Calculated properties

r2SCAN+rVV10 gives a ferroelectric o-phase (Pca21) Hf$_{0.5}$Zr$_{0.5}$O$_{2}$ (001) layer between two grounded N-terminated TiN (111) contacts (4 cation planes thick, ordered alloy, rock-salt TiN strained to fit the film, abrupt single-domain model, polarization counted from cubic fluorite, polarity named as it started, planes counted from the interface that the polarization points away from) (remark: not checked against measurements; the film didn't stay uniform, so its phase and any polarization are only the starting ones; an electrode reconstructed) a mean cation Bader charge in cation plane 1 of 2.63 e, a mean cation Bader charge in cation plane 2 of 2.67 e, a mean cation Bader charge in cation plane 3 of 2.67 e and a mean cation Bader charge in cation plane 4 of 2.59 e.
r2SCAN+rVV10 gives a wurtzite-type Al$_{0.86}$Sc$_{0.14}$N(0001) capacitor with N-terminated VN(111) electrodes at zero bias (8 cation layers, cation-ordered alloy with the minority species in zigzag chains, rocksalt-structured VN strained into lattice match with the film, sharp-interface monodomain model, layers indexed from the interface at the tail of P) (remark: not checked against measurements; an electrode reconstructed) a mean cation Bader charge in cation plane 1 of 2.32 e, a mean cation Bader charge in cation plane 2 of 2.33 e, a mean cation Bader charge in cation plane 3 of 2.33 e, a mean cation Bader charge in cation plane 4 of 2.33 e, a mean cation Bader charge in cation plane 5 of 2.33 e and a mean cation Bader charge in cation plane 6 of 2.33 e.
r2SCAN+rVV10 predicts that the short-circuited MoN/wz-Al$_{0.86}$B$_{0.14}$N/MoN heterostructure (Mo-terminated electrodes, all layers (0001)-oriented) (8 cation planes thick, ordered alloy with zigzag chains of the rarer cation, NiAs-type MoN strained to fit the film, single domain, planes counted from the interface that the polarization points away from) (remark: not checked against measurements; the electrode is strained by up to 6.4%; an interface reacted) has a mean cation Bader charge in cation plane 1 of 2.36 e, a mean cation Bader charge in cation plane 2 of 2.36 e, a mean cation Bader charge in cation plane 3 of 2.36 e, a mean cation Bader charge in cation plane 4 of 2.36 e, a mean cation Bader charge in cation plane 5 of 2.36 e and a mean cation Bader charge in cation plane 6 of 2.36 e.
r2SCAN+rVV10 predicts that a short-circuited CoAl(110)/Hf$_{0.5}$Zr$_{0.5}$O$_{2}$(001)/CoAl(110) capacitor with a ferroelectric Pca2_1 film (8 cation planes thick, ordered alloy, CsCl-type CoAl strained to fit the film, abrupt single-domain model, polarization counted from cubic fluorite, polarized from bottom to top, with one O vacancy in the outermost layer at the bottom interface, one per 79 Å², neutral cell, planes counted from the interface that the polarization points away from) (remark: not checked against measurements; the electrode is strained by up to 6.9%) has a mean cation Bader charge in cation plane 1 of 2.48 e, a mean cation Bader charge in cation plane 2 of 2.67 e, a mean cation Bader charge in cation plane 3 of 2.67 e, a mean cation Bader charge in cation plane 4 of 2.67 e, a mean cation Bader charge in cation plane 5 of 2.67 e and a mean cation Bader charge in cation plane 6 of 2.67 e.